* monoclinic Ba2TiS4 (P2_1/m), (10-1)-oriented surface, Ba termination above S, from the bulk band edges: r2SCAN+rVV10 electron affinity 2.01 eV
* monoclinic Ag4HgGe2S7 (Cc), strontium-on-silver substitution (SrAg), lattice site 4a (0 0.11 0), growth environment most favourable for its incorporation: r2SCAN with HSE06 band edges formation energy with Fermi level in mid gap 0.62 eV